Computed values

| Compound | Symmetry | Method | Remark | Result | experiment |
|---|---|---|---|---|---|
| CuInS2(101) with a CaHBr(001) overlayer, lattice match 2 | - | r2SCAN+rVV10 | - | W_sep 0.166 J m⁻²; shortest interatomic distance across the interface 3.38 Å; interface dipole -0.0791 eV | - |
| CoF2(101) with a SrMg2Bi2(0001) overlayer | - | r2SCAN+rVV10 | - | W_sep 0.836 J m⁻²; shortest interatomic distance across the interface 1.96 Å; interface dipole -0.784 eV | - |
| Bi2Te3 on ZrNCl | - | HSE06 with r2SCAN's spin-orbit shift | - | calculated band gap Eg of the bottom layer 2.88 eV | - |
| PbZrO3(001) with a TbTe(100) overlayer | - | r2SCAN+rVV10 | - | shortest interatomic distance across the interface 2.26 Å; interface dipole 1.14 eV | - |
| P63/mmc Pm(0001) on P-4m2 CdZnTe2(112) [zincblende (110)] | - | r2SCAN+rVV10 with HSE06 band edges | this method failed a lab check: a barrier's change between two metals on one substrate; 4f levels left out | ΦBn 0.233 eV; ΦBp 1.30 eV | - |
| Zn3Mo2O9(10-2) with an Y2Ti2O7(100) overlayer | - | r2SCAN+rVV10 | - | W_sep 0.995 J m⁻²; shortest interatomic distance across the interface 1.86 Å; interface dipole -0.0522 eV | - |
| C2/m ZnV2O6(10-1) on P63/mmc Al5C3N(0001) | - | r2SCAN+rVV10 | - | W_sep 1.07 J m⁻²; shortest interatomic distance across the interface 1.88 Å; interface dipole 1.04 eV | - |
| RuY electrode on amorphous ZrO2 | - | DFT-r2SCAN | a learned potential made the glass; this method failed a lab check: effective work function on HfO₂ | effective work function 3.55 eV | - |
| GaSe(0001) [P63/mmc] with a CeO2(111) overlayer | - | r2SCAN+rVV10 | - | W_sep 0.438 J m⁻²; shortest interatomic distance across the interface 3.39 Å; interface dipole 0.358 eV | - |
| 2D heterostructure PtSTe/W0.75Mo0.25Se2 | - | r2SCAN+rVV10 with HSE06 band edges | this method failed a lab check: barrier for holes | Ev(bottom layer) - Ev(top layer) -0.318 eV | - |
| cubic ZnS(110) with a HoAs(100) overlayer | - | r2SCAN+rVV10 | - | shortest interatomic distance across the interface 2.58 Å; interface dipole -0.834 eV | - |
| interface of Ga0.5In0.5As with Al0.3125In0.6875As on a (001) InP substrate | - | HSE06 + SOC | - | Ec(second layer) - Ec(first layer) 0.248 eV; Ev(first layer) - Ev(second layer) 0.103 eV; calculated band gap Eg of the first layer 0.652 eV; calculated band gap Eg of the second layer 1.00 eV | - |
| cubic TaN(100) with a Ti2InN(0001) overlayer | - | r2SCAN+rVV10 | - | W_sep 4.00 J m⁻²; shortest interatomic distance across the interface 2.03 Å; work function difference (film minus the substrate) 1.76 eV | - |
| CaMoO4(112) with a hexagonal La(0001) overlayer | - | r2SCAN+rVV10 | this method failed a lab check: work of separation | W_sep 2.26 J m⁻² | - |
| Ba2Ga3Ge | P-6m2, hexagonal | DFT-r2SCAN | - | ρ 5.44 g/cm^3; formation energy ΔEcp relative to the most competing phases 31 meV/atom; cohesive energy 3.35 eV atom⁻¹; electronic density of states at the Fermi level N(EF) 0.55 per eV per atom | - |
| perovskite LaWN3 | - | DFT-r2SCAN | - | net magnetic moment μ 0.00 Bohr magnetons per atom | - |
| Sr4P2O(101) with a hexagonal C(0001) overlayer | - | r2SCAN+rVV10 | this method failed a lab check: work of separation | W_sep 0.468 J m⁻² | - |
| Lu2Si2O7(110) with a TbHg(110) overlayer | - | r2SCAN+rVV10 | this method failed a lab check: work of separation | W_sep 1.32 J m⁻² | - |
| KNbO3(010) with a RhSi(110) overlayer | - | r2SCAN+rVV10 | - | shortest interatomic distance across the interface 1.65 Å; interface dipole 1.00 eV | - |
| TaIr3(111) with an Ir(111) overlayer | - | r2SCAN+rVV10 | - | W_sep 6.12 J m⁻²; shortest interatomic distance across the interface 2.72 Å; work function difference (film minus the substrate) 0.167 eV | - |
| interface between Pd(111) and wurtzite-structured ZnO(10−10) | - | r2SCAN+rVV10 with HSE06 band edges | - | ΦBn 0.651 eV | Pd on ZnO: Schottky barrier for electrons 0.68 eV (298 K, vacuum-cleaved surface, photoresponse) |
| Pm-3n V3Sb(100) on Pm-3n V3Sn(100) | - | r2SCAN+rVV10 | - | W_sep 4.95 J m⁻²; shortest interatomic distance across the interface 2.46 Å; work function difference (film minus the substrate) -0.789 eV | - |
| KLaS2(0001) on a MoSe2(0001) substrate | - | r2SCAN+rVV10 with HSE06 band edges | - | Ev(film) - Ev(substrate) 0.660 eV; Ec(film) - Ec(substrate) 2.70 eV | - |
| Sc3Si5 on CdTe(001) | - | r2SCAN with HSE06 band edges | this method failed a lab check: a barrier's change between two contacts on one III–V crystal; this method failed a lab check: a barrier's change between two nitrides or other such compounds on Si or Ge | ΦBn 0.235 eV; ΦBp 1.01 eV | - |
| Ni(111) on BaO-ended BaTiO3(001) (cubic perovskite structure) | - | r2SCAN+rVV10 | this method failed a lab check: a work of adhesion's change between two substrates | W_sep 0.770 J m⁻²; min(W_sep, 2γ_metal) 0.771 J m⁻²; contact angle 133 degrees | - |
| tetragonal YSi2(001) with a Mo(100) overlayer | - | r2SCAN+rVV10 | - | W_sep 4.49 J m⁻²; shortest interatomic distance across the interface 2.44 Å; work function difference (film minus the substrate) -0.490 eV | - |
| NiSi2(111)/CaF2(111) interface | - | r2SCAN+rVV10 with HSE06 band edges | this method failed a lab check: a barrier's change between two metals on one substrate | ΦBn 2.60 eV; ΦBp 6.89 eV | - |
| interface between Rh(001) and BaO-terminated cubic perovskite-structured BaSnO3(001) | - | r2SCAN+rVV10 | - | interfacial distance 2.36 Å | - |
| 2D heterostructure BN/antimonene | - | r2SCAN+rVV10 | - | binding energy per unit area 13.1 meV Å⁻²; interlayer distance 3.69 Å; interface dipole -0.234 eV | - |
| Ta2Se3(10-1)/Bi2O2Se(103) interface | - | r2SCAN+rVV10 with HSE06 band edges | this method failed a lab check: a barrier's change between two metals on one substrate | ΦBn -0.592 eV; ΦBp 1.54 eV | - |
| F-43m AlP(100) on Fm-3m TmN(100) | - | r2SCAN+rVV10 with HSE06 band edges | 4f levels left out | Ev(film) - Ev(substrate) 0.0223 eV; Ec(film) - Ec(substrate) 1.35 eV | - |
| SnF4(001) on a SiGe(110) substrate | - | r2SCAN+rVV10 with HSE06 band edges | - | Ev(film) - Ev(substrate) -5.07 eV; Ec(film) - Ec(substrate) -0.537 eV | - |